r²SCAN predicts that InAlTe3 [No. 9] has a shear modulus of elasticity of 14 GPa and a Young's modulus (Y) of 36 GPa.
r²SCAN predicts that KMn6O12 [No. 87] has a shear modulus of elasticity of 49 GPa and a Young's modulus (Y) of 131 GPa.
r²SCAN predicts that Au2TeS [No. 8] has a shear modulus of elasticity of 10 GPa and a Young's modulus (Y) of 26 GPa.
r²SCAN gives AlRuO4 [No. 14] a shear modulus of elasticity of 116 GPa and a Young's modulus (Y) of 300 GPa.